At the PBEsol level, ZrHfO4 in P21 shows a heat of formation of -3.60 eV atom⁻¹.

According to PBEsol, calcite-type gallium borate has a heat of formation of -2.23 eV atom⁻¹.

At the PBE level, Cd2BeS2Se in P3m1 shows a heat of formation of -0.62 eV atom⁻¹.

According to PBEsol, tetragonal BiTlGe2N4 in I-4 (remark: doubtful) has a heat of formation of 0.28 eV atom⁻¹.

At the PBEsol level, rhombohedral SnSi4CGe4 in R3m shows a heat of formation of 0.34 eV atom⁻¹.

According to r²SCAN, monoclinic ordered SnS1.25Se0.5Te0.25 in Cm has a heat of formation of -0.41 eV atom⁻¹.

At the PBE level, cubic CoCuPt in F-43m shows a heat of formation of 0.46 eV atom⁻¹.

According to PBEsol, monoclinic ordered ZnS0.25Se0.75 in Cc (remark: doubtful: it relaxed to a cell whose proportions differ from the given one's by over 8%) has a heat of formation of -0.70 eV atom⁻¹.